Simulation summary

Within LAK on r2SCAN geometries, an O atom (bonded to 2 In and 1 Ga; 3.50 Å from the defect) at an O vacancy (charge 0; the missing O was bonded to 2 In and 2 Ga; nearest metals In at 1.9 Å, Ga at 1.9 Å, Ga at 2.4 Å, In at 2.4 Å and In at 3.6 Å) in amorphous In-Ga-Zn oxide (In:Ga:Zn = 2:3:1) (remark: such values missed their lab check; a learned potential made the glass) is found to have a ¹⁷O quadrupole coupling C_Q (eQV_zz/h) of 4.42 MHz.